crystal  space group  system  method  remark  b-axis length [Å]
orthorhombic HfTiO4 (hafnium titanate)  Pmc21  -  PBEsol  doubtful  9.316
orthorhombic Co2RhAl  Pmmm  substitutional Ag on the Rh site, x_Ag = 25%  PBEsol  doubtful  3.570